Task: estimate the rev-vdW-DF2 result for Co(CO)3(NO)/Si-terminated CoSi2(111) with an Co precoverage of 5.4 nm⁻² (surface cell area 1.12 nm²) (remark: an adsorbed state may be short-lived; it may split as it lands).
Answer: Bader net charge Q_ads -0.82 e, Δφ on adsorption 0.57 eV and largest harmonic frequency of the adsorbed species 2039 cm⁻¹

Task: estimate the rev-vdW-DF2 result for surface-bound SiH2OCH3 on (210)-oriented HfSi (silicon termination, axial lengths b < c < a).
Answer: Bader net charge Q_ads -0.52 e, Δφ on adsorption at 1.07 nm² per adsorbate -0.67 eV and largest harmonic frequency of the adsorbed species 3038 cm⁻¹